Simulation summary

Task: estimate the rev-vdW-DF2 result for the band of the umbrella of CH3 bonded to Si (3 modes per cell) at the reacting site after the step SiMe3Cl → SiMe3* + Cl* on adsorbate-free (0001) surface of the α polymorph of Al₂O₃ (slab model with a cell area of 1.4 nm²) (remark: such values missed their lab check in r2SCAN+rVV10; other bonds also changed, which the equation doesn't show; the product may have lower forms).
Answer: harmonic wavenumber (intensity-weighted mean) 1232 cm-1